Computed values

Compound	Space group	Case	Theory	Remark	Result
the reaction SiH3I* → SiH2I* + H* on Si/Ti-terminated C54-TiSi2(131) (axes a < b < c)	-	-	r2SCAN+rVV10//rev-vdW-DF2	the same calculation in rev-vdW-DF2 missed its lab check; it probably has a faster way to split	activation barrier from the adsorbed reactant 0.01 eV; energy of the transition state relative to the gas-phase reactant -1.77 eV
gas-phase reaction Co(MeCp)(cod) + H2 → CoH(cod) + MeCpH	-	cod: 1,5-cyclooctadiene	ωB97M(2)//PBE0-D3(BJ)	not checked against measurements; far from the other functionals; a ground state's spin is unsure	reaction enthalpy at 298 K 408.9 kJ/mol
Ti substituting for Co at the Σ11 (113)[1-10] symmetric tilt grain boundary in fluorite CoSi2	-	one solute atom per 0.94 nm²	r²SCAN	not checked against measurements; the solute relaxes over 1 Å off that site	segregation energy from a substitutional site in bulk CoSi2 (negative if bound) (most stable site) -1.33 eV
the aqueous oxidation of the Ga-As bond of GaCl2(H2O)-AsH2 (a cluster model of GaAs) by Br2	-	3 further explicit waters, etchant at 1 mol/L, multistep oxidation	ωB97M-V/SMD//B3LYP-D4	this method missed its lab check; the change with temperature is unreliable; the metal has fewer neighbors than in many solids, so may react far more easily than its film; the metal may hold too few waters; ωB97M-V's barriers on metals are below measured ones	Gibbs energy barrier at 80 °C (largest rise from the reactants or any minimum reached first) 108.4 kJ/mol; log10 of the Eyring rate per bond in s⁻¹ (80 °C, 1 mol/L of etchant) -3.2
amorphous Ga-Zn oxide (Ga:Zn = 5:1)	-	O atom (bonded to 3 Ga and 1 Zn at 1.96 to 2.15 Å), defect-free, quenched sample 1	r2SCAN with semicore states	such values missed their lab check; a learned potential made the glass	quadrupole coupling C_Q of ¹⁷O 2.40 MHz
interfacial Ti at coincident Cu(111)/Ru(0001)	-	1 solute per 0.72 nm², 13:12 surface unit cell match, twist angle 16.1°, Ru strain -2.7% and -2.7%	r²SCAN	this method missed its lab check; an idealized interface, with no sites tried inside the Ru; the conductor would break within itself first	Rice-Wang change in the work of separation per solute atom (negative if embrittling) (solute on the Cu fracture surface) 0.84 eV; change in the work of separation per area (solute on the Cu fracture surface) 0.19 J/m²
L12 Ni3Sn	Pm-3m	r2SCAN structure	r²SCAN	-	mean Fermi velocity 1.86 ×10⁵ m/s
gas-phase dissociation GeCl3(OSiMe3)⁺ → GeCl3 + OSiMe3⁺ (rearranged)	-	-	ωB97M-V//ωB97X-D3(BJ)	not checked against measurements	dissociation energy at 0 K 0.89 eV
a vacancy of O at the 180° domain wall on (100) in tetragonal PbTiO3	-	with a and b clamped to SrTiO3, charge +2, defect at (0.5, 0, 0.5) of the non-polar parent's cell, one defect per 65 Å² of wall, wall moving held flat	r2SCAN+rVV10	not checked against measurements; uncorrected for its images' field, which can attract the wall	barrier for the wall to step through the defect (easier direction) 0.420 eV; barrier for the wall to step through the defect (harder direction) 0.420 eV; highest overall climb for the wall to pass the defect (easier direction) 0.552 eV; highest overall climb for the wall to pass the defect (harder direction) 0.552 eV
0.25 ML O(hcp)/Ru(0001)-(2×2)	-	O atom (bonded to C and Si; one of 2 alike) of intact adsorbed Si(OEt)4, 0.99 nm⁻² coverage	r2SCAN+rVV10	-	bond length O-C 1.43 Å; bond length O-Si 1.61 Å; height above the adsorbate-free surface's top heavy atom 2.8 Å
ZB InP	-	Ga on the P site, spin magnetic moments of 0 and 1 μB in charge states +4 and +3, respectively, metastable in charge state +3	HISS	it has rearranged away from the named sites; one charge is never the lowest (negative U); other motions may carry the capture; such barriers missed their lab check, and real ones can be far lower	Marcus capture barrier (electron capture at charge +4) 0.64 eV
wurtzite ZnO with 75% Mg on the cation sublattice	-	0 GPa, Mg36Zn12O48 quasirandom supercell, single configuration	r²SCAN	the same calculation in r2SCAN+rVV10 missed its lab check	optical permittivity perpendicular to c 3.06; optical permittivity along c 3.14
anatase cell of 8 TiO2 units with 1 Mg and 2 Sb occupying Ti positions	-	stress-free P2 structure, lowest-energy arrangement identified, parent anatase axes, a ≤ b	GGA-PBEsol	the same calculation in r2SCAN+rVV10 missed its lab check	soft-mode frequency along a 116 cm-1; soft-mode frequency along b 116 cm-1; soft-mode frequency along c 302 cm-1; soft-mode share of the ionic permittivity along a 0.19; soft-mode share of the ionic permittivity along b 0.19; soft-mode share of the ionic permittivity along c 0.16
reaction in which H2O2 in water oxidizes the gallium–arsenic bond of the GaAs model cluster GaCl2(H2O)-AsH2	-	multistep oxidation in 1 M etchant with 3 extra explicit solvent waters	ωB97M-V/SMD//B3LYP-D4	this method missed its lab check; B3LYP-D4 and ωB97M-V disagree, so the saddle may be misplaced; probably too high, as this functional overestimates saddles with a long O-O bond; the metal has fewer neighbors than in many solids, so may react far more easily than its film; the metal may hold too few waters; ωB97M-V's barriers on metals are below measured ones	Gibbs energy barrier at 25 °C (largest rise from the reactants or any minimum reached first) 106.3 kJ/mol; log10 of the Eyring rate per bond in s⁻¹ (25 °C, 1 mol/L of etchant) -5.8
the asymmetric 43.2° grain boundary (5 -8 4)/(-10 -2 1) (Σ35) in fcc Ir	-	-	r²SCAN	-	radius of the largest interstitial hole, to the nearest nucleus 2.17 Å
amorphous Al2O3 on amorphous InGaZnO4	-	O atom (bonded to 1 H at 0.97 Å, 1 Ga at 1.86 Å and 1 Al at 2.06 Å; bonded to the added H; 0.7 Å into the amorphous InGaZnO4 from the interface) at an O vacancy with added 2 H (charge +4; 1.8 Å into the amorphous InGaZnO4 from the interface) in a stack	PBEsol ΔSCF on HSE06 geometries	atoms' shifts narrowly missed their lab check; one small model of the interface; includes a wider rearrangement of the stack; atoms move off their sites; the passivant doesn't stay bonded at the defect; the defect has rebonded away from its first site	core-level O 1s binding-energy shift (relative to the same atom without the defect) 3.06 eV; initial-state part of the O 1s shift (relative to the same atom without the defect) 2.53 eV; final-state (screening) part of the O 1s shift (relative to the same atom without the defect) 0.53 eV